Q: What does r²SCAN give for a chlorine interstitial defect in cubic boron arsenide [F-43m] (remark: this charge state isn't settled)?
A: The Cl–B nearest-neighbour bond length for charge 0 is 1.80 Å.